{"compound": "TiGeN2O", "space_group": "#9", "system": "germanium-site aluminum, 1 in every 6 substituted", "method": "DD-RSH-CAM", "calculated largest spacing between adjacent energy levels near the Fermi level [eV]": 3.220, "calculated energy gap between occupied and unoccupied states [eV]": 1.585, "M_tot per cell [μB]": 1, "largest on-site spin moment [μB]": 0.627}
{"compound": "V3SnO8", "space_group": "#1", "system": "vanadium-site gallium (site 3 of 3), 1 in every 9 substituted", "method": "r²SCAN", "remark": "doubtful", "calculated largest spacing between adjacent energy levels near the Fermi level [eV]": 1.513}
{"compound": "ScSbSe2Te", "system": "two-dimensional (2D) nanosheet", "method": "GGA-PBEsol", "calculated largest spacing between adjacent energy levels near the Fermi level [eV]": 0.865, "calculated energy gap between occupied and unoccupied states [eV]": 0.865}
{"compound": "scheelite-type lanthanum orthoarsenate", "system": "arsenic-site phosphorus, 1 in every 10 substituted", "method": "DFT-LDA", "calculated largest spacing between adjacent energy levels near the Fermi level [eV]": 4.235, "calculated energy gap between occupied and unoccupied states [eV]": 4.235}